DFT results

Formula, Space group, Method, Remark, Result
BaBeI4, "Pnma, No. 62", r2SCAN+rVV10, -, magnetic moment per atom 0.00 μB/atom
(01-15)-oriented Cr3SiV surface, "R3m, No. 160", r2SCAN, may be polar, surface energy 2.63 J m-2